According to r²SCAN, 3C-SiC:Cd (F-43m, [Cd] = 3.0×10²¹ cm⁻³, 6.25% of Si sites) (periodic array of neutral dopants, at the undoped r2SCAN lattice, no spin-orbit coupling) (remark: not checked against measurements; its carriers are neither clearly free nor bound) has a doping-induced energy shift of the lowest sublevel of the split minority-spin conduction band minimum of -0.869 eV, a minority-spin spectral weight of the lowest CBM sublevel of 7 %, an energy of the second-lowest minority-spin CBM-derived level relative to the undoped CBM of 0.391 eV and a 2nd-lowest Ec sublevel spectral weight (minority spin) of 85 %.

According to TASK on r²SCAN geometries, C_N-doped cubic BN (F-43m) at 3.12% N-site occupancy (2.7×10^21 cm^-3) (periodic array of neutral dopants, at the undoped r2SCAN lattice, site symmetry -43m, no spin-orbit coupling) (remark: not checked against measurements; another form is close in energy, and other methods may prefer it) has an energy shift on doping of the lowest component of the split conduction band minimum of 0.080 eV, a CB-edge spectral weight in the lowest split level of 67 %, a change in energy on doping of the second-lowest level arising from the conduction band edge splitting of 0.191 eV and a Bloch spectral weight of the next-to-lowest level of the split CB edge of 33 %.

At the r²SCAN level, 4H-SiC (P63mc) with Bi on 1.56% of the C sites (7.6×10²⁰ cm⁻³) (periodic array of neutral dopants, site beside 4 Si (hexagonal), at the undoped r2SCAN lattice, site symmetry 3m, no spin-orbit coupling) (remark: not checked against measurements; another form is close in energy, and other methods may prefer it) shows an energy shift on doping of the lowest component of the split conduction band minimum of -0.429 eV, a CB-edge spectral weight in the lowest split level of 21 %, a change in energy on doping of the second-lowest level arising from the conduction band edge splitting of -0.083 eV, a Bloch spectral weight of the next-to-lowest level of the split CB edge of 10 %, a dopant-induced energy shift of the third-lowest level arising from conduction-band-edge splitting of 0.023 eV and a w3 of the split conduction band minimum of 64 %.

According to r²SCAN, AlAs (F-43m) with S on 3.12% of the As sites (6.8×10²⁰ cm⁻³) (periodic array of neutral dopants, at the undoped r2SCAN lattice, no spin-orbit coupling) (remark: not checked against measurements) has an energy shift on doping of the lowest component of the split conduction band minimum of -0.101 eV, a CB-edge spectral weight in the lowest split level of 30 %, a change in energy on doping of the second-lowest level arising from the conduction band edge splitting of -0.024 eV and a Bloch spectral weight of the next-to-lowest level of the split CB edge of 66 %.

According to LAK on r²SCAN+rVV10 geometries, HfS2 (P-3m1) with 1.04% Cl substitution for S (3.1×10²⁰ cm⁻³) (bulk layered crystal, periodic array of neutral dopants, at the undoped r2SCAN+rVV10 lattice, no spin-orbit coupling) (remark: not checked against measurements) has an energy shift on doping of the lowest component of the split conduction band minimum of -0.029 eV, a CB-edge spectral weight in the lowest split level of 80 %, a change in energy on doping of the second-lowest level arising from the conduction band edge splitting of 0.092 eV and a Bloch spectral weight of the next-to-lowest level of the split CB edge of 19 %.

According to TASK on r²SCAN+rVV10 geometries, substitutionally doped 2H-MoSe2 (P63/mmc, I on Se, site fraction 6.25%, N_I = 2.0×10²¹ cm⁻³) (bulk layered crystal, periodic array of neutral dopants, at the undoped r2SCAN+rVV10 lattice, no spin-orbit coupling) (remark: not checked against measurements) has a majority-spin energy shift due to doping of the lowest-lying state of the split conduction band bottom of -0.544 eV, a share of spectral weight held by the lowest level resulting from the splitting of the majority-spin CBM of 23 %, a doping-induced shift of the second-lowest majority-spin CBM sublevel of -0.165 eV, a spectral weight of the second-lowest level into which the conduction band edge splits, majority spin of 49 %, a shift upon doping of the third-lowest split CB-edge level, spin-majority of 0.094 eV and a third-lowest split CB-edge level spectral weight, majority spin of 8 %.

At the TASK on r²SCAN geometries level, V-doped SiGe (F-43m, 6.25% of Ge sites substituted, 1.5×10²¹ cm⁻³) (ordered alloy, periodic array of neutral dopants, at the undoped r2SCAN lattice, no spin-orbit coupling) (remark: not checked against measurements; the conduction band edge is ill-defined) shows a majority-spin energy shift due to doping of the lowest-lying state of the split conduction band bottom of -1.778 eV, a share of spectral weight held by the lowest level resulting from the splitting of the majority-spin CBM of 8 %, a doping-induced shift of the second-lowest majority-spin CBM sublevel of 0.009 eV, a spectral weight of the second-lowest level into which the conduction band edge splits, majority spin of 23 %, a shift upon doping of the third-lowest split CB-edge level, spin-majority of 0.411 eV and a third-lowest split CB-edge level spectral weight, majority spin of 60 %.

According to TASK on r²SCAN+rVV10 geometries, 2H-WS2 (P63/mmc) with Ru on 4.17% of the W sites (7.7×10²⁰ cm⁻³) (bulk layered crystal, periodic array of neutral dopants, at the undoped r2SCAN+rVV10 lattice, site symmetry mm2, no spin-orbit coupling) (remark: not checked against measurements; another form is close in energy, and other methods may prefer it) has an energy shift on doping of the lowest component of the split conduction band minimum of -0.460 eV, a CB-edge spectral weight in the lowest split level of 8 %, a change in energy on doping of the second-lowest level arising from the conduction band edge splitting of -0.284 eV, a Bloch spectral weight of the next-to-lowest level of the split CB edge of 8 %, a dopant-induced energy shift of the third-lowest level arising from conduction-band-edge splitting of -0.027 eV and a w3 of the split conduction band minimum of 39 %.

At the HSE06 on r²SCAN geometries level, GaAlAs2 (P-4m2) with Be on 12.5% of the Ga sites (1.4×10²¹ cm⁻³) (ordered alloy, periodic array of neutral dopants, at the undoped r2SCAN lattice, no spin-orbit coupling) (remark: not checked against measurements) shows an energy shift on doping of the lowest component of the split conduction band minimum of 0.055 eV, a CB-edge spectral weight in the lowest split level of 50 %, a change in energy on doping of the second-lowest level arising from the conduction band edge splitting of 0.292 eV and a Bloch spectral weight of the next-to-lowest level of the split CB edge of 46 %.

At the TASK on r²SCAN geometries level, Sn_Ti-doped cubic SrTiO3 (Pm-3m) at 12.5% Ti-site occupancy (2.1×10^21 cm^-3) (periodic array of neutral dopants, at the undoped r2SCAN lattice, no spin-orbit coupling) (remark: not checked against measurements; forms that distort the whole host were lower) shows an energy shift on doping of the lowest component of the split conduction band minimum of -23.523 eV, a CB-edge spectral weight in the lowest split level of 10 %, a change in energy on doping of the second-lowest level arising from the conduction band edge splitting of 0.063 eV, a Bloch spectral weight of the next-to-lowest level of the split CB edge of 59 %, a dopant-induced energy shift of the third-lowest level arising from conduction-band-edge splitting of 0.688 eV and a w3 of the split conduction band minimum of 27 %.